[GGA-PBEsol] Mo₆PtAl (space group Pm-3, #200), neutral Pt_Al defect, supercell of 32 atoms: mean outward shift of the defect site's first shell of neighbours = 0.021 Å, largest shift of a host atom = 0.021 Å
[rev-vdW-DF2] NbMoSe4 (space group P-6m2), neutral Mo-on-Se antisite (next to 3 Mo), 24-atom cell: mean outward shift of the defect site's first shell of neighbours = -0.162 Å, largest shift of a host atom = 0.183 Å
[LDA] Ti2NbN3 (space group P-1), neutral Ti vacancy (site 1 of 2), 24-atom cell: mean outward shift of the defect site's first shell of neighbours = 0.065 Å, largest shift of a host atom = 0.108 Å
[GGA-PBEsol] half-Heusler TaRuSb, neutral Ta_Sb defect, supercell of 24 atoms: mean outward shift of the defect site's first shell of neighbours = -0.091 Å, largest shift of a host atom = 0.091 Å
[GGA-PBE] CaGa₂GeTe (space group P6₃mc, #186), neutral Ge_Ga defect (next to 1 Ga and 3 Te), supercell of 30 atoms: mean outward shift of the defect site's first shell of neighbours = 0.015 Å, largest shift of a host atom = 0.041 Å
[GGA-PBEsol] carborundum (space group P6₃/mmc, #194), neutral V_Si defect, supercell of 36 atoms: mean outward shift of the defect site's first shell of neighbours = 0.065 Å, largest shift of a host atom = 0.428 Å
[GGA-PBE] face-centered cubic gold, neutral V_Au defect, supercell of 27 atoms: mean outward shift of the defect site's first shell of neighbours = -0.054 Å, largest shift of a host atom = 0.054 Å
[PBE+D3(BJ)] WMo3S6Se2 (space group P-6m2), neutral W-on-Mo antisite (site 1 of 2), 36-atom cell: mean outward shift of the defect site's first shell of neighbours = 0.000 Å, largest shift of a host atom = 0.005 Å
[GGA-PBE] B20 RuGe, neutral V_Ru defect, supercell of 32 atoms: mean outward shift of the defect site's first shell of neighbours = -0.062 Å, largest shift of a host atom = 0.168 Å
[rVV10] PdSeS (space group P21/c), neutral Pd-on-Se antisite, 24-atom cell: mean outward shift of the defect site's first shell of neighbours = -0.126 Å, largest shift of a host atom = 0.485 Å
[GGA-PBEsol] Al₂TaVO₈ (space group Cm, #8), neutral v_Al defect (site 1 of 2), supercell of 36 atoms: mean outward shift of the defect site's first shell of neighbours = 0.134 Å, largest shift of a host atom = 0.293 Å
[r²SCAN] yttrium hexaboride (space group Pm-3m, #221), neutral V_Y defect, supercell of 28 atoms: mean outward shift of the defect site's first shell of neighbours = -0.010 Å, largest shift of a host atom = 0.013 Å
[GGA-PBEsol] SiO2 (space group Ima2), neutral Si vacancy, 48-atom cell: mean outward shift of the defect site's first shell of neighbours = -0.100 Å, largest shift of a host atom = 0.910 Å
[GGA-PBEsol] ordered ZnS₀.₅Se₀.₅ (space group P-4m2, #115), neutral V_Se defect, supercell of 32 atoms: mean outward shift of the defect site's first shell of neighbours = -0.202 Å, largest shift of a host atom = 0.685 Å
[r²SCAN] MgZnO2 (space group Cm), neutral Zn vacancy (site 1 of 4), 32-atom cell: mean outward shift of the defect site's first shell of neighbours = 0.213 Å, largest shift of a host atom = 0.244 Å
[GGA-PBEsol] A15 Mo₃Pt (space group Pm-3n, #223), neutral V_Mo defect, supercell of 32 atoms: mean outward shift of the defect site's first shell of neighbours = -0.049 Å, largest shift of a host atom = 0.121 Å
[GGA-PBEsol] alpha-trigermanium tetranitride, neutral V_Ge defect (site 2 of 2), supercell of 28 atoms: mean outward shift of the defect site's first shell of neighbours = 0.048 Å, largest shift of a host atom = 0.305 Å
[GGA-PBE] BeZnO2 (space group I-42d), neutral Zn vacancy, 32-atom cell: mean outward shift of the defect site's first shell of neighbours = 0.182 Å, largest shift of a host atom = 0.184 Å
[r²SCAN] LaYNb₂O₈ (space group C2, #5), neutral V_Nb defect (site 2 of 2), supercell of 24 atoms: mean outward shift of the defect site's first shell of neighbours = -0.515 Å, largest shift of a host atom = 1.889 Å
[GGA-PBE] Sr₂CaO₃ (space group P-3m1, #164), neutral Ca_Sr defect, 24-atom supercell under -2.4% (0001) biaxial strain ({111} of the parent cubic lattice): mean outward shift of the defect site's first shell of neighbours = -0.061 Å, largest shift of a host atom = 0.064 Å
[r²SCAN] L12 ScAl3 (space group Pm-3m), neutral Sc vacancy, 32-atom cell: mean outward shift of the defect site's first shell of neighbours = -0.067 Å, largest shift of a host atom = 0.067 Å
[GGA-PBEsol] Ga3AlP3As (space group R3m), neutral As vacancy, 32-atom cell: mean outward shift of the defect site's first shell of neighbours = -0.186 Å, largest shift of a host atom = 0.193 Å
[GGA-PBE] moly disilicide (space group Fmmm, #69), neutral Mo_Si defect, (110)-oriented, in-plane biaxial strain of +0.75%, supercell size 27 atoms: mean outward shift of the defect site's first shell of neighbours = 0.020 Å, largest shift of a host atom = 0.034 Å
[r²SCAN] CuAgBr2 (space group P-4m2), neutral Ag vacancy, 32-atom cell: mean outward shift of the defect site's first shell of neighbours = -0.146 Å, largest shift of a host atom = 0.162 Å